According to rVV10, tetragonal Zn2SnSe4 (I-4) has a theoretical band gap of 0.5 eV.

According to PBEsol, tetragonal BSi2As (I-42d) (biaxial ε∥ = -0.75%, (001) plane) has an energy relative to the unstrained cell of 1.264 meV/atom and a mean in-plane stress, positive in tension of -1.641 GPa.